DFT results

Cr2Ru5Ir (space group I4/mmm); WC (remark: not the ground state; doubtful: it includes the strain energy of another functional's geometry); energy relative to the composition-weighted average of CrIr3 and CrRu3 in their Pm-3m forms -17.09 meV per atom
Cr2Ru3Ir3 (space group Fmmm); PBEsol (remark: doubtful: the cell and its end members may not have kept one structure); energy relative to the composition-weighted average of CrIr3 and CrRu3 in their Pm-3m forms -32.26 meV per atom